Compound, System, Method, Remark, O 1s BE shift (initial state only) vs. mean O BE of the defect-free film [eV], Initial-state oxygen 1s core-electron binding energy minus that of the same atom without the defect [eV]
amorphous Ga-Zn-O with Ga:Zn = 1:1, "O atom (bonded to 2 Ga and 1 Zn; 2.94 Å from the defect) at an O vacancy (charge +2; the missing O was bonded to 2 Ga and 1 Zn; nearest metals Zn at 2.5 Å, Ga at 2.9 Å, Ga at 2.9 Å, Zn at 2.9 Å and Ga at 3.1 Å)", r2SCAN meta-GGA, "not checked against measurements; a learned potential made the glass; includes a lasting rearrangement of the glass; without the cell's charged background, about 0.2 eV higher per unit of positive charge; with the core hole its sign may differ", 0.19, 0.27
amorphous Ga-Zn-O with Ga:Zn = 2:1, "O atom (bonded to 3 Ga; 2.73 Å from the defect) at an O vacancy holding one H (charge +1; as H on metal; the missing O was bonded to 3 Ga; nearest metals Ga at 1.8 Å, Ga at 1.9 Å, Ga at 2.8 Å, Ga at 3.5 Å and Ga at 3.7 Å)", r2SCAN meta-GGA, "not checked against measurements; a learned potential made the glass; includes a lasting rearrangement of the glass; without the cell's charged background, about 0.2 eV higher per unit of positive charge; with the core hole its sign may differ", 0.70, 0.06